First-principles data

When Sr2MnO2Cl2 in I4/mmm (-0.8% uniaxial strain along [001]) is calculated with PBEsol+DMFT, the computed band-gap energy is 2.71 eV. When cesium silver gold telluride (Cs2AgAuTe2) in P-6m2, #187 is calculated with HSE06, the formation energy is -0.77 eV atom⁻¹. When scandium gold oxide (ScAuO2) in R-3m, #166 is calculated with AM05, the conduction-band effective mass is 0.61 mₑ. We ran MACE-MPA-0 (machine-learned potential) on FeAl3 intermetallic in P42/mnm, #136 (in the FeIn3 lattice) (remark: without LO-TO splitting) and found that its highest-frequency Γ mode without LO–TO splitting is 263 cm⁻¹. When Mg2HfIn intermetallic in P4/mmm, #123 is calculated with PET-OMat-S (machine-learned potential), the B0 is 65 GPa. We ran HSE06 on Ni6In2N in Fm-3m and found that its B0 is 163 GPa. We ran PBEsol+DMFT on TiAgGa intermetallic in Amm2, #38 and found that its largest local d moment surviving at long times in the paramagnet is 0.387 μ_B, its largest equal-time local magnetic moment of any d shell is 1.700 μ_B and its mass enhancement m*/m is 1.339. When CoNiCu intermetallic in Imm2, #44 is calculated with HSE06 (remark: doubtful: it relaxed to a cell whose proportions differ from the given one's by over 8%), the computed band-gap energy is 0.00 eV.